First-principles data

SCAN predicts that Ga<sub>4</sub>Sb<sub>3</sub>P (P-43m) (remark: doubtful: it includes the strain energy of another functional's geometry) has a ΔE<sub>mix</sub> vs. F-43m GaSb and F-43m GaP of 53.26 meV/atom.